InS (space group P6_3/mmc), pressure: 4 GPa / r²SCAN+D3(BJ) / effective mass of electrons 0.17 m_e [expt.: InS (orthorhombic, Pnnm) at ambient pressure: electron mass = 0.4 m_e]
Pb5ZnS3Te3 (space group P3m1) / r2SCAN / effective mass of electrons 0.25 m_e
SrTaNO2 (space group Pmc2_1), +2% strain along [010], no Poisson relaxation / WC / effective mass of electrons 0.74 m_e
C7H5AtO2 (space group P21) / LDA / effective mass of electrons 4.30 m_e
Mg3SSe2 (space group P3m1) / TPSS / effective mass of electrons 0.23 m_e
C15H7Cl2N4O2 (space group P2_1/c), pressure: 2 GPa / r²SCAN+D3(BJ) / effective mass of electrons 0.73 m_e
Mg4Zn3O7 (space group R-3m) / r2SCAN / effective mass of electrons 0.36 m_e
Cd3SiS2F6 (space group P-3m1) / GLLB-SC / effective mass of electrons 0.50 m_e